Computed values

| Compound | Space group | System | Functional | Remark | Result | observed |
|---|---|---|---|---|---|---|
| Ga6AlAsSb6 | Imm2, #44 | Te_Sb (site 3 of 3), 1 in 12 | DFT (r2SCAN) | - | lattice parameter a 4.312 Å; lattice constant b 30.24 Å; c 6.090 Å; mean dopant-site bond length (CN = 4) 2.760 Å; ΔV_atom/V_atom 1.527 % | - |
| V10Mo | C2/m, #12 | - | hybrid DFT (HSE06) | doubtful: it includes the strain energy of another functional's geometry | ΔE_f -0.03 eV atom⁻¹ | - |
| Nb8Sn3AuC4 | Imm2 | - | DFT (PBEsol) | - | ΔE_f -0.54 eV atom⁻¹ | - |
| Ca2CoTeO6 | P21/c | - | hybrid DFT (HSE06) | - | cell volume per atom 11.8 A^3/atom | - |
| Au8Ag2InSn | C2/m | - | DFT (r2SCAN) | - | mean density of states in a window of roughly ±0.4 eV centred on E_F 0.271 states/eV per atom; ΔH_mix relative to Au4AgIn (C2/m) and Au4AgSn (C2/m) 0.569 meV/atom | - |
| CaYAuAg | F-43m | (110) surface, 7.6 Å film | DFT (r2SCAN) | - | surface formation energy 0.88 J m⁻² | - |
| Sr2AlO3H | I4mm, #107 | Ga_Al, 1 in 9 | DFT (r2SCAN) | - | ΔE_sub 2.96 eV | - |
| palmierite-type Sr3V2O8 | - | In_Sr (10-fold site), 8.33% In | hybrid DFT (HSE06) | - | calculated maximum bandgap in the neighbourhood of the Fermi energy 2.038 eV; calculated energy separation between the highest filled and lowest empty states 1.248 eV; total magnetic moment per cell 1 μB; maximum atom-resolved spin moment 0.270 μB | undoped Sr3V2O8 (rhombohedral, R-3m): optical gap 3.85 eV (fundamental absorption boundary, optical absorption) |
| TaW3N4 | P-6m2, #187 | - | vdW-DF3-opt2 | - | mean density of states in a window of roughly ±0.2 eV centred on E_F 0.427 states/eV per atom | - |
| PbCdI4 | C2/m, #12 | 2D sheet, 1 layer | SCAN+rVV10 | - | IP 6.44 eV | - |
| W2MoVSe8 | Pmm2, #25 | neutral Va_W (site 1 of 2), 24-atom cell | DFT (r2SCAN) | doubtful: a missing or small moment may come from starting with too little spin, or none | mean density of states in a window of roughly ±0.4 eV centred on E_F 0.610 states/eV per atom | - |
| HfTa2AlC2 | P63/mmc, #194 | Ti_Hf, 25% Ti | r²SCAN+SOC | - | mean density of states in a window of roughly ±0.4 eV centred on E_F 0.261 states/eV per atom | - |
| CaRuNiSi2 | I-4m2, #119 | (100)-oriented surface, 7.9 Å film | DFT (PBEsol) | - | work function Φ 4.21 eV | - |
| Sc3Se2S | Immm | (100) surface, 5.6 Å film | DFT (PBEsol) | - | work function Φ 3.08 eV | - |
| LaNi4Si2 | I4/mcm, #140 | (101)-oriented surface, 7.7 Å film | hybrid DFT (HSE06) | - | mean density of states in a window of roughly ±0.2 eV centred on E_F 0.489 states/eV per atom | - |
| Nb5Ga3 | - | (101) film, about 11 Å thick, with Hf for the outermost Nb | hybrid DFT (HSE06) | - | work function Φ 3.79 eV | - |